Calculated properties

Task: estimate the r²SCAN result for Y3Au2Ga (P4/mmm, No. 123).
Answer: density of states N(E) averaged over approximately E_F ± 0.2 eV 0.527 states/eV per atom, direction-averaged Drude plasma frequency 4.220 eV, intraband plasma energy for polarisation parallel to the basal plane 4.408 eV, ħω_p,c 3.814 eV, bulk resistivity × MFP, directional mean 16.06 10⁻¹⁶ Ω m² and bulk resistivity × MFP, basal plane 15.13 10⁻¹⁶ Ω m²

Task: estimate the GGA-PBEsol result for TiZrSb (I4mm, No. 107).
Answer: E_f -0.5 eV per atom

Q: What does GGA-PBEsol give for Mg2PdAg (Fm-3m)?
A: The mean atomic volume is 17 Å³ per atom.

Q: What does r²SCAN give for Ga4AlN4As (Imm2, No. 44)?
A: The E_f is -0.6 eV per atom.